Computed values

With rVV10, we obtain for VPt3Se4Te4 in P3m1, No. 156 (ferromagnetic (10-10) sheets with alternating magnetization) a volume of 24.2 Å³ per atom.
Calculations on Co4Ni3Cu in P2/m, No. 10 with SevenNet-l3i5 (machine-learned potential) yield a volume of 11.0 Å³ per atom.